First-principles data

Fe4Ni5Pt (C2/m) by r2SCAN meta-GGA -> N(EF) including spin-orbit coupling 0.59 per eV per atom, cohesive energy including spin-orbit coupling 4.79 eV/atom